DFT results

surface-bound acetylacetonato ligands on Al-terminated Ni2Al3 (10-11), 1.93 nm² cell, acac: acetylacetonate; optB88-vdW//rev-vdW-DF2 (remark: not checked against measurements; the surface itself rearranges; at best metastable in rev-vdW-DF2; a forced packing, past saturation); mean formation energy per adsorbate at 4.7 per nm², referenced to CH4(g), H2O(g) and H2(g) 3.51 eV
C-covered Rh(100) surface (atomic C adlayer), simulation cell of 1.16 nm² in the surface plane; rev-vdW-DF2; average formation energy per adsorbate with respect to CH4 and H2 gases, 12.0 adsorbates/nm² 1.29 eV